1. 8-formula-unit perovskite CaTiO3 cell containing 2 Na in place of Ca and 1 vacant O site, lowest arrangement found, stress-free, space group P1: PBEsol (remark: not checked against measurements) frequency of the lowest optical mode at Γ in the 39-atom cell without LO-TO splitting 55 cm⁻¹, ω_max(Γ) (optical modes, 39-atom cell, no LO-TO splitting) 856 cm⁻¹
2. non-crystalline In–Ga–Zn oxide with [In]:[Ga]:[Zn] = 3:2:1, O atom (bonded to 3 In and 1 Zn; 3.08 Å from the defect) at an O vacancy (charge +2; the missing O was bonded to 2 In, 1 Ga and 1 Zn; nearest metals In at 2.4 Å, In at 2.5 Å, Ga at 2.6 Å, Zn at 2.9 Å and Zn at 3.0 Å): r²SCAN (remark: not checked against measurements; a learned potential made the glass; without the cell's charged background, about 0.2 eV higher per unit of positive charge; with the core hole its sign may differ) initial-state O 1s binding energy relative to the average for oxygen in the defect-free film 0.07 eV, defect-induced initial-state shift in the O 1s binding energy of the same atom -0.03 eV
3. Si(100)-(2×1) with the dangling bond of every dimer atom saturated by one F, N atom (bonded to 2 C and Ti; one of 3 alike) of intact adsorbed Ti(NMe2)4, coverage 0.85 per nm²: r2SCAN on r2SCAN+rVV10 geometries (remark: partly dissociated, with a bond stretched by over 18%; at best metastable, as a reacted form is lower) Bader effective charge of nitrogen in the ground state -1.23 e, Q_Bader of N (final state, incl. core-hole charge) -1.18 e, increase in the adsorbate's Bader electron population with the core hole (an overestimate of the charge transfer) 0.14, range of initial-state N 1s core-level shifts among like atoms (max − min) 0.29 eV
4. gas-phase reaction Cu(NMe2) → Cu + NMe2: a collision-limit estimate on CCSD(T)//PBE0-D3(BJ) (remark: not checked against measurements; the program warned about an electronic state) maximum possible log10 k∞ at 200 °C, k∞ in s⁻¹ -6.1, maximum possible log10 k∞ at 300 °C, k∞ in s⁻¹ -2.2, maximum possible log10 k∞ at 400 °C, k∞ in s⁻¹ 0.5
5. the reaction cyclo[CH(SiI3)CHCHCHCH]* → cyclo[CH(SiI2)CHCHCHCH]* + I* on Si-terminated ZrSi2(021) (axes c < a < b): r2SCAN+rVV10//rev-vdW-DF2 (remark: the same calculation in rev-vdW-DF2 missed its lab check) E_a from the adsorbed reactant 0.66 eV, energy of the activated complex relative to the reactant in the gas phase -1.21 eV
6. cubic Y2O3 (Ia-3), Cl on O's site, charge -1, spin 1, about C1 symmetry, nucleus: Y with 5 O at 2.18 to 2.45 Å and 1 Cl at 2.66 Å, with the most spin: HSE06 (remark: hardly checked against measurements for such a metal; the orbital term is left out, and may be large; the isotropic part lacks core polarization) ⁸⁹Y isotropic hyperfine coupling constant -44.4 MHz, axial component b of the ⁸⁹Y hyperfine tensor (where A∥ = a + 2b) -2.42 MHz
7. an extra Zr atom in amorphous NbN, relaxed from the largest voids, mean over sites: RPBE on r2SCAN geometries (remark: the same calculation in r2SCAN missed its lab check; a learned potential made the glass; an estimate, as the glass settled further at some sites; other atoms move most in some hops; single hops understate the barrier to diffusion) solution energy at the easiest hop's saddle against bulk Zr 1.16 eV
8. the reactant complex of the gas-phase abstraction Ta(CH3)3Cl2 + O → Ta(CH2)(CH3)2Cl2 + OH, triplet: PW6B95-D3(BJ)//ωB97X-D3(BJ) (remark: not checked against measurements) 298 K enthalpy referenced to the isolated reactants -272.5 kJ/mol
9. (101) face of α-cristobalite (SiO2) bearing 4.9 single silanols (≡Si–OH) per square nanometre, reaction O-GaMe2* + AcOH → O-GaMe(OAc)* + CH4 (co-reactant's ligand exchange; following O-H* + GaMe3 → O-GaMe2* + CH4; the grafted Ga is bonded to one O and one OH of the surface), 1.63 nm² cell: r2SCAN+rVV10 (remark: not checked against measurements) ΔE_rxn (separated reactants → separated products) -1.37 eV, ΔE from infinitely separated reactants to infinitely separated products for the best of the sites tested -1.59 eV, relative energy of the adsorbed product state before desorption (separated reactants = 0) -1.16 eV
10. gas-phase ligand exchange Rh(Me-amd)(CO)2 + GeH4 → RhH(CO)2 + GeH3N(C(CH3)(NCH3))(CH3), Me-amd: N,N'-dimethylacetamidinate: transition-state theory with Eckart tunneling on ωB97M-V//ωB97X-D3(BJ) (remark: not checked against measurements) log10 k_HPL at 100 °C (k in cm³/molecule/s) -23.5, log10 k_HPL at 200 °C (k in cm³/molecule/s) -20.7, log10 k_HPL at 300 °C (k in cm³/molecule/s) -19.4, log10 k_HPL at 400 °C (k in cm³/molecule/s) -18.5
11. cleavage of the Hf–O bond by H3PO4 in water for the Hf(OH)F2-OHf(OH)3 cluster model of HfO2, 3 further explicit waters, etchant at 1 mol/L, a path on which the metal first binds the new group: LC-ωPBE-D3(BJ)/SMD//B3LYP-D4 (remark: this method missed its lab check; the change with temperature is unreliable; the metal has fewer neighbors than in many solids, so may react far more easily than its film; the metal may hold too few waters; ωB97M-V's barriers on metals are below measured ones; forms with a further bridge, which can be much lower, were left out) log10 of the Eyring rate constant per bond (s⁻¹) at 80 °C and 1 M etchant 4.7, log10 of the Eyring rate constant per bond (s⁻¹) at 160 °C and 1 M etchant 5.7
12. wurtzite gallium(III) nitride (#186), cadmium-for-gallium substitution paired with a boron-for-gallium substitution, in its lowest form at each charge: HSEsol (remark: not checked against measurements) relaxation volume (charge state -1, electron reservoir at the VBM) -5.0 Å3, V_rel (q = -1, E_F = CBM) -10.9 Å3, strain derivative of the defect formation energy, dE_f/dε, for biaxial tension in the (001) plane, q = -1, E_F at the VBM 116 meV/%, strain sensitivity of the defect formation energy under [100] uniaxial tensile stress, signed minimum over orientations (q = -1, Fermi level at VBM) 15 meV/%, maximum strain derivative of the defect formation energy over orientations, uniaxial tension along [100], charge state -1, Fermi level at the VBM 53 meV/%